{"formula": "NH2-terminated α-cristobalite SiO2(101) at 4.9 NH2 nm⁻²", "case": "etch step (*O)2SiF2 + HF(g) + H2O(g) → (*O)SiF3 + *OH + H2O(g) (HF breaking the Si-O back bond, with H2O as the proton's relay; once the site has reacted with 1 HF), 1.63 nm² cell", "xc": "r2SCAN+rVV10", "remark": "the surface is metastable, as it has a lower form", "interatomic distance between the newly bonded Si and F atoms in the product [Å]": 1.57, "interatomic distance between the newly bonded O and H atoms in the product [Å]": 0.97}